Computed values

Formula; Space group; System; Theory; Remark; Surface energy [J/m²]; measured
ScZr2Zn3; P4/mmm; (101) facet, 12.4 Å film; PET-MAD-S 1.6 (machine-learned potential); -; 1.88; -
BaPdO3; P6_3mc; (10-10) facet, 19.6 Å film; r2SCAN+D3(BJ); -; 0.72; -
LaYInGa; F-43m; (110) facet, 5.3 Å film; rMS-RPBEl; doubtful: it includes the strain energy of another functional's geometry; 0.83; -
Ti2MoCu; Fm-3m; (110) facet, 8.7 Å film; PBEsol; -; 2.31; -
Ir2Rh; I4_1/amd; (001) facet, 22.9 Å film; r2SCAN; -; 2.93; -
SrO2; Immm; (110) facet, 9.1 Å film; HISS; doubtful: it includes the strain energy of another functional's geometry; 0.48; -
NbMoO4; I-4m2; (100) facet, 7.9 Å film; PBEsol; -; 1.27; -
Ti2Ag; I4/mmm; (100) facet, 7.3 Å film; BEEF-vdW; doubtful: it includes the strain energy of another functional's geometry; 1.86; -
Pd3CuZn; Cmcm; (010) facet, 8.3 Å film; HSE12s; doubtful: it includes the strain energy of another functional's geometry; 1.36; -
Sr2OTe; Cmcm; (100) surface, 10.6 Å film; r2SCAN; -; 0.72; -
ZrNb2WN4; P3m1; (11-20) facet, 4.5 Å film; PBEsol; -; 2.42; -
monoclinic ZrO2; P2_1/c; (110) facet, 10.9 Å film; optPBE-vdW; doubtful: it includes the strain energy of another functional's geometry; 1.49; ZrO2 (monoclinic, P21/c): mean surface energy 3.4 J/m² (surface enthalpy, anhydrous surface, averaged over facets, calorimetry on nanoparticles)
Y5RuCu4; P4/mmm; (101) surface, 10.0 Å film; PBEsol; -; 1.57; -
Y2RuCo; Fm-3m; (110) surface, 14.1 Å film; SevenNet-l3i5 (machine-learned potential); -; 0.95; -
ZrNi2Si2; I4/mmm; (100) facet, 9.3 Å film; HSE06; doubtful: it includes the strain energy of another functional's geometry; 2.48; -
PtCu4; I4/mmm; (110) facet, 7.7 Å film; r2SCAN; -; 1.81; -